Formula & Symmetry & Method & Result \\
\hline
monoclinic Al$_{2}$Se$_{3}$ & Cc & r²SCAN+rVV10 & nearest-neighbour bond length d(Al–Se) 2.31 Å \\
tetragonal NbPdZn$_{2}$ & P4/mmm & r2SCAN meta-GGA & nearest-neighbour bond length d(Pd–Zn) 2.62 Å; nearest-neighbour bond length d(Nb–Zn) 2.80 Å \\
Pb2TeO6 & P-31c & r2SCAN meta-GGA & nearest-neighbour bond length d(Te–O) 1.94 Å; nearest-neighbour bond length d(Pb–O) 2.18 Å \\
Tl3YbCl6 & P21/c & r²SCAN+rVV10 & nearest-neighbour bond length d(Yb–Cl) 2.60 Å; nearest-neighbour bond length d(Tl–Cl) 3.07 Å \\
tetragonal K$_{2}$Mg$_{5}$Sn$_{3}$ & I4/mmm & r2SCAN meta-GGA & nearest-neighbour bond length d(Mg–Sn) 2.87 Å; nearest-neighbour Mg–Mg distance 3.11 Å; nearest-neighbour bond length d(K–Mg) 3.73 Å \\
orthorhombic Ba$_{4}$As & Fdd2 & r²SCAN+rVV10 & nearest-neighbour bond length d(Ba–As) 3.19 Å \\
monoclinic RbK2CrF6 & P2_1/c, No. 14 & r²SCAN+U & nearest-neighbour bond length d(Cr–F) 1.92 Å; nearest-neighbour bond length d(K–F) 2.61 Å; nearest-neighbour bond length d(Rb–F) 2.66 Å \\
tetragonal Co$_{2}$RuInC & P4/mmm & r2SCAN meta-GGA & nearest-neighbour bond length d(Co–C) 1.94 Å; nearest-neighbour bond length d(Ru–C) 2.01 Å; nearest-neighbour bond length d(Ru–In) 2.74 Å \\
KMnBr5 & P-1 & r²SCAN+U+rVV10 & nearest-neighbour Br–Br distance 2.40 Å; nearest-neighbour bond length d(Mn–Br) 2.44 Å; nearest-neighbour bond length d(K–Br) 3.34 Å \\
rhombohedral KAcSeS & R3m & r²SCAN+rVV10 & nearest-neighbour bond length d(Ac–S) 3.01 Å; nearest-neighbour bond length d(Ac–Se) 3.12 Å; nearest-neighbour bond length d(K–S) 3.31 Å \\
rhombohedral Cs$_{5}$LiFe$_{2}$F$_{12}$ & R$\bar{3}$m & r²SCAN+U & nearest-neighbour bond length d(Fe–F) 1.92 Å; nearest-neighbour bond length d(Li–F) 2.03 Å; nearest-neighbour bond length d(Cs–F) 2.90 Å \\
triclinic Ca$_{9}$Y$_{3}$Co$_{4}$O$_{24}$ & P1 & r²SCAN+U & nearest-neighbour bond length d(Co–O) 1.77 Å; nearest-neighbour bond length d(Y–O) 2.25 Å; nearest-neighbour bond length d(Ca–O) 2.30 Å \\
monoclinic Ba$_{8}$Pt$_{2}$AuIn & P2/m & r2SCAN meta-GGA & nearest-neighbour bond length d(Ba–Pt) 3.14 Å; nearest-neighbour bond length d(Ba–Au) 3.26 Å; nearest-neighbour bond length d(Ba–In) 3.47 Å \\
Ti3V3Sb2 & R32 & r2SCAN meta-GGA & nearest-neighbour bond length d(Ti–V) 2.54 Å; nearest-neighbour bond length d(V–Sb) 2.83 Å \\
monoclinic Na$_{2}$MgCdF$_{6}$ & P2$_{1}$/c & r2SCAN meta-GGA & nearest-neighbour bond length d(Mg–F) 1.97 Å; nearest-neighbour bond length d(Cd–F) 2.20 Å; nearest-neighbour bond length d(Na–F) 2.27 Å \\
tetragonal Rb$_{2}$PtH$_{2}$ & I4/mmm & r²SCAN+rVV10 & nearest-neighbour bond length d(Pt–H) 1.66 Å; nearest-neighbour bond length d(Rb–H) 2.88 Å \\